Compound  Space group  Functional  Lightness (L*)  Color coordinate a*  b* value  C*$_{ab}$
Sr$_3$Au$_2$Ga$_3$  Cmcm, #63  DFT (r2SCAN)  81  0.00  5  5
Y$_4$MgAl$_{12}$  Im$\bar{3}$m, #229  DFT (r2SCAN)  85  -1  -2  2
Fe$_2$MnAl  P4/mmm, #123  DFT (r2SCAN)  81  1  4  4
ZrTeSe2  P21/m  r2SCAN+rVV10  69  2  2  3